Simulation summary

Within DD-PBE0, SnMgSe2 (P63mc) (+0.8% uniaxial strain along [1-100]) is found to have a theoretical lowest direct bandgap of 2.129 eV.

Ba2MgF6 (I4/mmm) (+1.5% biaxial strain in the (001) plane, other dimensions held) was studied in B1WC, where its theoretical lowest direct bandgap equals 8.617 eV.

ScInN2 (Pmmn) was studied in vdW-DF3-opt2, where its theoretical lowest direct bandgap equals 1.919 eV.

Hf3TiO8 (I-42m) was studied in hybrid DFT (HSE06), where its theoretical lowest direct bandgap equals 5.404 eV.